the reaction Pt(CH3)F5* + H* → PtF5* + CH4* on Pt(111) by harmonic transition-state theory on optB88-vdW//rev-vdW-DF2 (remark: the same calculation in rev-vdW-DF2 missed its lab check on barriers; the saddle is only one stage's, and another may be higher; DFT didn't follow the whole path) → log10 of the forward rate coefficient in s⁻¹ per surface site at 200 °C, for unit coverages of the reactants -6.2, log10 of the forward rate coefficient in s⁻¹ per surface site at 300 °C, for unit coverages of the reactants -2.9, log10 of the forward rate coefficient in s⁻¹ per surface site at 400 °C, for unit coverages of the reactants -0.6, log10 kb (s⁻¹ per site, unit coverages) at 300 °C -3.4
reaction Rh(EtCp)(cod)* → Rh(cyclo[CCH2CH2CHCHCH2CH2CH])(EtCp)* + H* on Rh(100), cod: 1,5-cyclooctadiene by harmonic transition-state theory on r2SCAN+rVV10//rev-vdW-DF2 (remark: the same calculation in rev-vdW-DF2 missed its lab check on barriers; an adsorbed state has a lower form, perhaps behind a barrier; the path may rise further; only an estimate, as no saddle converged; further bonds break past the saddle) → log10 of the forward rate constant in s⁻¹ at 200 °C 11.3, log10 of the forward rate constant in s⁻¹ at 300 °C 11.5, log10 of the forward rate constant in s⁻¹ at 400 °C 11.6
the reaction Ta(NH3)Cp(CO)2* → Ta(NH2)Cp(CO)2* + H* on N-terminated ε-TaN(10-11) by harmonic transition-state theory on r2SCAN+rVV10//rev-vdW-DF2 (remark: the same calculation in rev-vdW-DF2 missed its lab check on barriers; a bond is so stretched that an adsorbate may be little more than its pieces; a pose with a barely broken bond is lower) → log10 of the forward rate constant in s⁻¹ at 200 °C 6.3, log10 of the forward rate constant in s⁻¹ at 300 °C 7.4, log10 of the forward rate constant in s⁻¹ at 400 °C 8.1
reaction Ir(EtCp)(cod)* → Ir(cod)* + (EtCp)* on Ir(111) precovered with 5.6 CO per nm², 1.61 nm² cell, cod: 1,5-cyclooctadiene by harmonic transition-state theory on optB88-vdW//rev-vdW-DF2 (remark: the same calculation in rev-vdW-DF2 missed its lab check on clean surfaces' barriers; the barrier may be too high, as the path starts above the reactants' lowest state; DFT didn't follow the whole path; may be too fast, as any rise to the separated fragments isn't counted) → log10 of the forward rate constant in s⁻¹ at 200 °C -1.7, log10 of the forward rate constant in s⁻¹ at 300 °C 0.8, log10 of the forward rate constant in s⁻¹ at 400 °C 2.5
the reaction SiH3N(CH3)2* → N(CH3)2* + SiH3* on Si-terminated TaSi2(10-12) precovered with 7.9 Br per nm², 1.53 nm² cell by harmonic transition-state theory on rev-vdW-DF2 (remark: this method missed its lab check on clean surfaces' barriers; the surface itself rearranges; an adsorbed state may be short-lived; it may split as it lands; the layer has a lower arrangement that the search missed; the saddle has no imaginary mode on a rigid slab; the layer rearranges into a higher form than its reference, and a lower one may exist; may include a further rebuilding of the surface; a lower path, on which other bonds change too, may exist; may be too fast, as any rise to the separated fragments isn't counted) → log10 of the forward rate constant in s⁻¹ at 200 °C -27.9, log10 of the forward rate constant in s⁻¹ at 300 °C -21.4, log10 of the forward rate constant in s⁻¹ at 400 °C -16.9
SiH3N(C(CH3)(NCH(CH3)2))(CH(CH3)2)* → iPr-amd* + SiH3* on the Co/Si-terminated CoSi2(110) surface, iPr-amd: N,N'-diisopropylacetamidinate by harmonic transition-state theory on optB88-vdW//rev-vdW-DF2 (remark: the same calculation in rev-vdW-DF2 missed its lab check on barriers; a lower, chelated state may have been missed; the path may rise further; it probably has a faster way to split; only an estimate, as no saddle converged) → log10 of the forward rate constant in s⁻¹ at 200 °C 12.2, log10 of the forward rate constant in s⁻¹ at 300 °C 12.2, log10 of the forward rate constant in s⁻¹ at 400 °C 12.2
the reaction SiHI2* → SiI2* + H* on Si/Ti-terminated Ti5Si3(0001) by harmonic transition-state theory on rev-vdW-DF2 (remark: this method missed its lab check on barriers; the program warned about an electronic state) → log10 of the forward rate constant in s⁻¹ at 200 °C 9.9, log10 of the forward rate constant in s⁻¹ at 300 °C 10.5, log10 of the forward rate constant in s⁻¹ at 400 °C 11.0, log10 kb (s⁻¹ per site, unit coverages) at 300 °C 2.3
reaction Ru(cymene)(tmm)* → Ru(cymene)* + tmm* on Ru(0001) precovered with 7.5 CO per nm², 1.59 nm² cell, cymene: p-cymene, tmm: trimethylenemethane by harmonic transition-state theory on rev-vdW-DF2 (remark: this method missed its lab check on clean surfaces' barriers; the path may rise further; only an estimate, as no saddle converged; may be too fast, as any rise to the separated fragments isn't counted) → log10 of the forward rate constant in s⁻¹ at 200 °C 3.5, log10 of the forward rate constant in s⁻¹ at 300 °C 5.0, log10 of the forward rate constant in s⁻¹ at 400 °C 6.0